{"formula": "amorphous Ta2O5 with 4.7 OH per nm²", "case": "reaction O-H* + Ru(cymene)(chd) → O-Ru(chd)(cymene·H)* (Ru(cymene)(chd) = (1,3-cyclohexadiene)(p-cymene)ruthenium), 1.27 nm² cell, gas at 10 Pa", "xc": "transition-state theory on optB88-vdW//r2SCAN+rVV10", "remark": "r2SCAN+rVV10 missed its lab check on sticking probabilities; a lower path may exist; one patch of a glass that a learned potential made; the slab has a lower form; with estimated vibrations", "log10 of the first-order rate constant for reaction of the adsorbed species, in s⁻¹, at 250 °C": -1.1}
{"formula": "bare a-Al2O3", "case": "reaction [C6H6N]* + Ru(tmm)(CO)3 → [C6H6N]Ru(tmm)(CO)2* + CO (Ru(tmm)(CO)3 = tricarbonyl(trimethylenemethane)ruthenium) at a full inhibitor layer of aniline (bound by aniline → C6H6N* + H*; 2.7 per nm²), less one molecule per cell,, simulation cell cross-section 1.11 nm²", "xc": "HSE06-D3(BJ)//r2SCAN+rVV10", "remark": "not checked against measurements; one patch of a glass that a learned potential made", "reaction energy to the adsorbed products, relative to the separated reactants [eV]": 0.70, "energy of the separated products relative to the separated reactants [eV]": 1.12}
{"formula": "clean TiN(100)", "case": "reaction [C6H5N]H* + AlH3(NMe3) → [C6H5N]AlH2(NMe3)* + H2 (AlH3(NMe3) = trihydrido(trimethylamine)aluminium) at a full inhibitor layer of aniline (bound by aniline → C6H6N* + ½ H2; 4.5 per nm²), 1.78 nm² supercell, gas pressure 10 Pa", "xc": "transition-state theory on optB88-vdW//r2SCAN+rVV10", "remark": "not checked against measurements; its electronic state is in doubt; with estimated vibrations", "lg(r_net / s⁻¹) per site, competing pathways excluded, T = 150 °C": -22.0, "lg(r_net / s⁻¹) per site, competing pathways excluded, T = 250 °C": -17.7, "lg(r_net / s⁻¹) per site, competing pathways excluded, T = 350 °C": -14.8}
{"formula": "α-cristobalite SiO2(101) with 4.9 Si-H per nm²", "case": "reaction Si-H* + Hf(MeCp)2Me(OMe) → Si-Hf(MeCp)2(OMe)* + CH4 (Hf(MeCp)2Me(OMe) = methoxo(methyl)bis(methylcyclopentadienyl)hafnium), 1.63 nm² cell, gas at 10 Pa", "xc": "transition-state theory on ωB97M-V//r2SCAN+rVV10", "remark": "r2SCAN+rVV10 missed its lab check on sticking probabilities; with estimated vibrations", "lg(r_net / s⁻¹) per site, competing pathways excluded, T = 150 °C": -20.0, "lg(r_net / s⁻¹) per site, competing pathways excluded, T = 250 °C": -17.0, "lg(r_net / s⁻¹) per site, competing pathways excluded, T = 350 °C": -14.9, "lg(r_net / s⁻¹) per site, competing pathways excluded, T = 450 °C": -13.4}
{"formula": "clean c-TaN(100), distorted", "case": "reaction C4H12NSi* + NH3 → C4H14N2Si + H* at a full inhibitor layer of bis(dimethylamino)dimethylsilane (bound by SiMe2(NMe2)2 → SiC4H12N* + C2H6N*; 1.3 per nm²), 1.54 nm² supercell, gas pressure 10 Pa", "xc": "transition-state theory on optB88-vdW//r2SCAN+rVV10", "remark": "r2SCAN+rVV10 missed its lab check on layers' densities and losses; from a constrained structure, not a true saddle; its electronic state is in doubt; the ideal slab's distortion is peculiar to this cell; with estimated vibrations", "log10 γ (γ = reaction probability per collision) at 250 °C": -19.4}
{"formula": "wurtzite CoO(0001) with 5.7 bridging OH per nm² (a model of native cobalt oxide)", "case": "reaction [C2H5O]* + Hf(NMe2)4 → NMe2* + [C2H5O]Hf(NMe2)3 (Hf(NMe2)4 = tetrakis(dimethylamido)hafnium) at a full inhibitor layer of ethanol (bound by EtOH + OH* → C2H5O* + H2O; 5.7 per nm²), less one molecule per cell,, simulation cell cross-section 1.40 nm²", "xc": "HSE06-D3(BJ)//r2SCAN+rVV10", "remark": "not checked against measurements; from a constrained structure, not a true saddle", "energy of the transition state with respect to the separated reactants [eV]": 0.38, "activation barrier from the adsorbed state [eV]": 1.10}
{"formula": "pristine W(110)", "case": "reaction [C4H9S]* + SiH2(NEt2)2 → NEt2* + [C4H9S]SiH2(NEt2) (SiH2(NEt2)2 = bis(diethylamino)silane) at a full inhibitor layer of butanethiol (bound by BuSH → C4H9S* + ½ H2; 6.1 per nm²), simulation cell cross-section 1.48 nm²", "xc": "optB88-vdW//r2SCAN+rVV10", "remark": "not checked against measurements; from a constrained structure, not a true saddle", "energy of the transition state with respect to the separated reactants [eV]": 8.96, "activation barrier from the adsorbed state [eV]": 9.62}
{"formula": "bare NiSi(010) surface, indexed in Pnma with b as the shortest axis", "case": "reaction [C4H9S]* + Ru(tmm)(CO)3 → [C4H9S]Ru(tmm)(CO)2* + CO (Ru(tmm)(CO)3 = tricarbonyl(trimethylenemethane)ruthenium) at a full inhibitor layer of butanethiol (bound by BuSH → C4H9S* + H*; 4.4 per nm²), simulation cell cross-section 1.13 nm²", "xc": "r2SCAN+rVV10", "remark": "not checked against measurements; a higher saddle may lie on the way; from a constrained structure, not a true saddle; the slab has a lower form", "energy of the transition state with respect to the separated reactants [eV]": 2.19, "activation barrier from the adsorbed state [eV]": 2.78}